Sc2Pd2Ge3 in Cmcm, (110) surface, 7.8 Å film | DFT-LDA | density of states within about 0.2 eV of the Fermi level 0.621 states/eV per atom
(010) monoclinic Zr2Mo3Ge4 surface in P2_1/c, no. 14, slab thickness = 10.2 Å | r2SCAN+SOC | density of states within about 0.2 eV of the Fermi level 0.572 states/eV per atom